[DFT-r2SCAN] La3ScO (Pm-3m): average volume per atom = 26.9 Å³/atom
[rev-vdW-DF2] AuPS2 (Cm): average volume per atom = 21.8 Å³/atom